Simulation summary

A neutral Ti vacancy defect in Al4TiO8 [#12] (at the Ti-rich extreme) was studied in r²SCAN, where its energy of formation equals 15.9 eV. Within r²SCAN+rVV10, a neutral N vacancy defect in C14H8Cu2N6O [#15] (at (0.13, 0.18, 0.13), Wyckoff 8f, μ_N at the N-rich limit) is found to have an energy of formation of 1.5 eV.